cubic Mg2Ge; r2SCAN meta-GGA; Tm: 1485 K; νH: 0.160; longitudinal wave velocity of the polycrystalline aggregate: 6.281 km s⁻¹; S-wave velocity of the polycrystalline material: 3.998 km s⁻¹; θD^el: 471.7 K; vs observed: melting point 1115 °C (cubic), Debye temperature 492 K (single crystal, from elastic constants)